Calculated properties

GaN(10$\bar{1}$0) with one NH$_2$ on each top Ga and one H on each top N, after 4.1 NH$_2$ per nm² are replaced by F, 0.99 nm² cell; r2SCAN+rVV10; shift of the vacuum level from the unmodified surface, relative to the potential deep in the slab 1.52 eV
ferroelectric orthorhombic hafnium(IV) oxide, N-on-O substitution next to a Si-on-Hf substitution, charge -1, at a 4-fold site of O, C1 symmetry, local vibrational mode: the 2nd highest of 3, mainly a stretch of O-Si; r2SCAN (remark: its lab check passed, but had no case like this; the structure may be metastable in r2SCAN); harmonic vibrational frequency shift on substituting ³⁰Si for the defect's ²⁸Si -7.5 cm^-1; harmonic ¹⁴N → ¹⁵N isotope shift for the defect N atom -1.1 cm^-1; change in harmonic vibrational frequency on ¹⁸O labelling of one ¹⁶O lying 1.67 Å from the Si of the defect -18.5 cm^-1
dangling bond of Si3≡C• type near the SiO$_2$ interface with both polar faces of 4H-SiC (model 3), 0.8 Å into the 4H-SiC from interface 2, the C face, (000-1), of 4H-SiC against SiO2, total charge 0, reaction: C• + H2 → C-H + H; HSE06 + transition-state theory with a kT/h prefactor (remark: one path at one site in one model; this method missed its lab check); log10 of the backward rate constant in s⁻¹, including ZPE correction, at 125 °C 10.5; log10 of the backward rate constant in s⁻¹, including ZPE correction, at 400 °C 11.7
Ge dangling bond backed by two Si and one Ge near the interface of SiO$_2$ on relaxed Si$_{0.5}$Ge$_{0.5}$(001), 0.9 Å into the Si0.5Ge0.5 from interface 1, total charge 0, reaction: Ge• + HF → Ge-F + H; r2SCAN+rVV10 (remark: one path at one site in one model; not checked against measurements); asymptotic reaction energy (separated reactants to separated products) 0.90 eV
non-crystalline In–Ga–Zn oxide with [In]:[Ga]:[Zn] = 4:2:3, In atom (with a share of the trapped electrons; neighbours O at 2.15, 2.17, 2.18, 2.22 and 2.38 Å; nearest metal In at 3.16 Å; 1.99 Å from the defect) at an O vacancy holding one H (charge -1; as H on metal; the missing O was bonded to 3 In and 1 Zn; nearest metals In at 2.0 Å, In at 2.0 Å, Zn at 2.3 Å, In at 2.7 Å and Zn at 3.2 Å); r2SCAN (remark: such values missed their lab check, which had only other elements; a learned potential made the glass; it may ionize in a larger cell; metals trap two of the electrons, and in HSE06 such forms are almost never as stable as charge +1); C_Q(¹¹⁵In) 182 MHz; quadrupole asymmetry parameter η 0.42
magnesium substituting for cobalt at the coincidence interface between Si-terminated CoSi$_2$(111) and Ta-terminated WC-type TaN(0001), one solute atom per 0.86 nm², matched at 7:12 surface cells, rotated by 10.9°, TaN strained by -2.2% and -2.2%; RPBE (remark: not checked against measurements; an idealized interface, with no sites tried inside the TaN); segregation energy from its most stable form, off the lattice sites beside an empty Co site, in bulk CoSi2 (negative if bound) (most stable site) -1.61 eV
elemental silicon(110) slab [#227], 19.2 Å slab, with a stepped cut in a cell of 7.69 × 10.88 Å, on one of the slab's two faces, for the Si atom 0.01 Å below the outermost atom; r2SCAN (remark: the clean faces are a reconstruction, which may need heat to form); net Bader charge 0.15 e; shortest Si-Si interatomic distance 2.29 Å
threefold-coordinated Ga atom with one dangling bond and three N neighbours, near the interface between SiO$_2$ and the polar faces of Al$_{0.25}$Ga$_{0.75}$N, 0.6 Å into the Al0.25Ga0.75N from interface 1, the metal face, (0001), of Al0.25Ga0.75N against SiO2, total charge 0, reaction: among the atoms of Ga• + HF, a step that breaks F-H and forms Al-F and O-H; HSE06 (remark: one path at one site in one model; a more direct path may be much lower; an end point may not be fully relaxed; more than one step, with one saddle converged; the path dips below its end; not checked against measurements); reverse reaction barrier 1.04 eV
vacant N site near the boundary between Al$_2$O$_3$ and Al$_{0.25}$Ga$_{0.75}$N(0001), 3.5 Å into the Al0.25Ga0.75N from interface 2, the N face, (000-1), of Al0.25Ga0.75N against Al2O3, at a site bonded to 4 Ga; HISS (remark: one site in one model; the same calculation in HSE06 missed its lab check); effective U for charge state +1 2.51 eV; effective U for charge state 0 -0.08 eV
polar o-Hf$_{0.5}$Zr$_{0.5}$O$_2$ with 3.12% of the cations replaced by Be and 1.56% of the O sites left vacant as compensation, clamped to the polar phase's (001) plane at +2% biaxial strain, in its own lowest orientation, one quasi-random Zr16Hf15BeO63 cell; LDA (remark: not checked against measurements); minimum pseudocubic lattice parameter 4.935 Å; intermediate axis length of the pseudocubic unit cell 5.095 Å; longest pseudocubic lattice constant 5.294 Å
non-crystalline In–Ga–Zn oxide with [In]:[Ga]:[Zn] = 5:1:3, Zn atom (bonded to 4 O; 2.02 Å from the defect) at an O vacancy (charge +2; the missing O was bonded to 2 In and 2 Zn; nearest metals Zn at 1.8 Å, Zn at 2.0 Å, In at 2.4 Å, In at 2.4 Å and Ga at 3.1 Å); HSE06 on r2SCAN geometries (remark: such values missed their lab check; a learned potential made the glass; includes a lasting rearrangement of the glass; the sign means little, as η is near 1); ⁶⁷Zn quadrupolar coupling constant C_Q 15.0 MHz
4H-carborundum, Mg-on-Si substitution next to a Sc-on-Si substitution, 4H polytype, charge 0, spin 3/2, on the hexagonal site of Si and the quasi-cubic site of Si, about Cs symmetry, nucleus: Mg with 4 C at 2.08 to 2.12 Å, part of the defect, 2.08 Å from the atom with the most spin; PBEsol on HSE06 geometries (remark: the ground state is unsure); ²⁵Mg nuclear quadrupole coupling constant -2.12 MHz; atomic spin population (Voronoi partitioning) 0.110 electrons
monoclinic gallium sesquioxide, N-on-O substitution, charge 0, at a 3-fold site of O, Cs symmetry; RPBE at r2SCAN's lattice; mean separation of the defect's nitrogen atom from 3 neighbouring gallium atoms 1.899 Å
bare Ta(110), ordered monolayer of the carboxylic acid C7H5F9O2 (R-COOH → RCOO* + ½ H2, R = 1H,1H,2H,2H-perfluorohexyl), 2.61 molecules per nm², 1 per cell; BEEF-vdW on rev-vdW-DF2 geometries (remark: this kind of calculation missed its lab check; such changes were mostly too negative; a carboxylate has bent over, and binds through its carbon too); overlayer-induced change in work function ΔW -0.42 eV
free-standing ZrO$_2$ slab (parent phase: polar orthorhombic Pca21, orientation: (001), cation layers: 6), polar axis c, 1×2 cell, with 2 × (OH⁻ added on the positive face and H⁺ added on the negative face), doped with 1 Zn for Zr and 1 O vacancy per 53 Å² cell, dopants in the outermost cation layer at the polarization's positive face; PBEsol on r2SCAN+rVV10 geometries (remark: not checked against measurements; the doped film is only metastable; sensitive to the arrangement of H); change in vacuum-level offset upon doping (positive-polarization face minus negative-polarization face) 0.64 eV
HI on Al-terminated NiAl(100); detailed balance with unit sticking on rev-vdW-DF2 (remark: this method missed its lab check on binding energies; some starts fell apart, so it may be short-lived); log10(k$_{des}$/s⁻¹) at 200 °C 11.3; log10(k$_{des}$/s⁻¹) at 300 °C 11.7; log10(k$_{des}$/s⁻¹) at 400 °C 12.0
gaseous MoCl(CO)5, name: pentacarbonylchloromolybdenum; G0W0@ωB97X-D3(BJ)//ωB97X-D3(BJ) (remark: not checked against measurements); negative of the energy of occupied level 7 relative to vacuum, counted from the highest, degenerate levels grouped 11.0 eV; negative of the energy of occupied level 8 relative to vacuum, counted from the highest, degenerate levels grouped 11.3 eV; negative of the energy of occupied level 9 relative to vacuum, counted from the highest, degenerate levels grouped 14.4 eV; negative of the energy of occupied level 10 relative to vacuum, counted from the highest, degenerate levels grouped 14.7 eV; negative of the energy of occupied level 11 relative to vacuum, counted from the highest, degenerate levels grouped 15.5 eV; negative of the energy of occupied level 12 relative to vacuum, counted from the highest, degenerate levels grouped 16.2 eV
non-crystalline In–Ga–Zn oxide with [In]:[Ga]:[Zn] = 1:4:1, Ga atom (bonded to 4 O at 1.81 to 1.86 Å), defect-free, quenched sample 4; r2SCAN (remark: such values missed their lab check; a learned potential made the glass); ⁷¹Ga C_Q -15.0 MHz; quadrupole asymmetry parameter η 0.47
non-crystalline In–Ga–Zn oxide with [In]:[Ga]:[Zn] = 2:1:2, In atom (bonded to 4 O at 2.04 to 2.15 Å), defect-free, quenched sample 7; r2SCAN (remark: such values missed their lab check, which had only other elements; a learned potential made the glass); C_Q(¹¹⁵In) 260 MHz; quadrupole asymmetry parameter η 0.76
reaction Ru(CH2CHCHCH2)(PhEt)* → Ru(PhEt)* + CH2CHCHCH2* on Ru(0001) precovered with 7.5 O per nm², 1.59 nm² cell, PhEt: ethylbenzene; harmonic transition-state theory on r2SCAN+rVV10//rev-vdW-DF2 (remark: the same calculation in rev-vdW-DF2 missed its lab check on clean surfaces' barriers; the barrier may be far too high, as the path may not begin at the reactant's lowest pose; DFT didn't follow the whole path; the saddle is mainly another motion than the bond's breaking; may be too fast, as any rise to the separated fragments isn't counted); common logarithm of the reaction probability per surface collision from the gas phase at 300 °C, layer blocking not included -0.6
amorphous Ga-Zn-O with Ga:Zn = 1:5, Zn atom (bonded to 4 O; 3.65 Å from the defect) at interstitial H (charge -1; as H on metal; nearest metals Zn at 1.7 Å, Ga at 1.8 Å, Zn at 2.2 Å, Zn at 3.0 Å and Zn at 3.1 Å); r2SCAN (remark: not checked against measurements; a learned potential made the glass; usually not the lowest form at this charge; without the cell's charged background, about 0.2 eV higher per unit of positive charge; with the core hole its sign may differ); initial-state chemical shift of the Zn 1s binding energy from its mean in the defect-free film -0.06 eV; initial-state zinc 1s core-electron binding energy minus that of the same atom without the defect -0.11 eV
O vacancy with added NH near the a-La$_2$O$_3$/a-SiO$_2$ interface, 1.8 Å into the amorphous La2O3 from interface 1; r2SCAN (remark: one site in one model; the passivant doesn't stay bonded at the defect; includes a wider rearrangement of the stack; an unsure charge correction; the same calculation in HSE06 missed its lab check); E$_t$ − E$_v$ (+6/+4), a-La$_2$O$_3$ 1.15 eV; E$_t$ − E$_v$ (+4/0), a-La$_2$O$_3$ 1.51 eV
elementary step AlF$_3$* + * → AlF$_2$* + F* on Rh(100); harmonic transition-state theory on RPBE//rev-vdW-DF2; base-10 logarithm of the forward reaction rate constant in s⁻¹ at 200 °C 2.8; base-10 logarithm of the forward reaction rate constant in s⁻¹ at 300 °C 4.5; base-10 logarithm of the forward reaction rate constant in s⁻¹ at 400 °C 5.8; log10 of the backward rate constant in site⁻¹ s⁻¹ at 300 °C and unit coverages 11.1; log10 of the reaction probability per gas-surface collision at 300 °C -5.7
amorphous In-Ga-O with In:Ga = 3:1, In atom (bonded to 5 O at 2.09 to 2.22 Å) (the lower in coupling of 2 such), defect-free, quenched sample 6; HSE06 on r2SCAN geometries (remark: such values missed their lab check, which had only other elements; a learned potential made the glass); C_Q(¹¹⁵In) 161 MHz